Crystal  Space group  Case  Functional  Remark  Result
MgZrPdCu  F-43m  -  DFT-PBEsol  -  E_form -0.42 eV/atom
MgCdZnO3 (magnesium cadmium zinc oxide)  P63mc, hexagonal  -  DFT-r2SCAN  -  volume per atom 13.2 Å^3/atom
CdSiF6  Fm-3m  -  DFT-PBEsol  -  volume per atom 14.9 Å^3/atom
SnZn2SiP4  I-4, tetragonal  -  DFT-PBEsol  -  c13 61.45 GPa; c33 123.1 GPa; c44 60.50 GPa; VRH Poisson's ratio 0.261; vL (polycrystal) 5.933 km s⁻¹; S-wave velocity of the polycrystalline material 3.373 km s⁻¹
SnSiGe2  Pm, monoclinic  +2% uniaxial deformation along [010]  PET-OMAD-S (machine-learned potential)  -  E(ε) − E(0) 2.506 meV per atom; axial stress under uniaxial loading (tensile positive) 1.570 GPa
CsRb2BiF6  R3  +1% biaxial strain in the (0001) plane  PET-MAD-S 1.6 (machine-learned potential)  -  volume per atom 23.4 Å^3/atom
CdMg3S2Te2  Pm  -  DFT-PBEsol  -  electron band mass 0.18 m_e
CoAg2SnSe4  I-4  -  DFT-r2SCAN  not the ground state  largest single-site spin moment (m_max) 2.372 μ_B
W3Hf2CN4  P3m1, trigonal  -  AM05  -  theoretical VBM–CBM gap 0.00 eV
Au-Li compound Au4Li  I4/mmm, tetragonal  cell parameters taken from Au4Cu  DFT-HSE06  -  mean density of states in a window of roughly ±0.2 eV centred on EF 0.253 states/eV per atom
HgCuAgSiS4  I-4, tetragonal  -  DFT-PBEsol  -  E_form -0.40 eV/atom
Cd2Fe3Si (cadmium iron silicide)  R-3m, rhombohedral  -  HISS  -  theoretical VBM–CBM gap 0.00 eV